DFT results

We ran PBEsol on HSE06 geometries on an O vacancy with 2 La in place of 2 Hf beside it (charge 0; 0.9 Å into the monoclinic HfO2 from the interface; nearest its centre are La at 1.9 Å, La at 2.0 Å and O at 2.1 Å) in a stack of monoclinic-phase (001) HfO2 on top of a-SiO2 (remark: atoms' shifts narrowly missed their lab check; one small model of the interface; includes a wider rearrangement of the stack) and found that its defect-induced O 1s core-level binding-energy shift without final-state effects, for an individual atom 4.0 Å from the defect centre is -0.65 eV, its defect-induced O 1s core-level binding-energy shift without final-state effects, for an individual atom 4.1 Å from the defect centre is 0.24 eV, its defect-induced O 1s core-level binding-energy shift without final-state effects, for an individual atom 4.2 Å from the defect centre is -0.05 eV, its defect-induced O 1s core-level binding-energy shift without final-state effects, for an individual atom 4.3 Å from the defect centre is 0.00 eV, its defect-induced O 1s core-level binding-energy shift without final-state effects, for an individual atom 4.7 Å from the defect centre is 0.10 eV and its defect-induced Si 2p core-level binding-energy shift without final-state effects, for an individual atom 4.7 Å from the defect centre is -0.58 eV.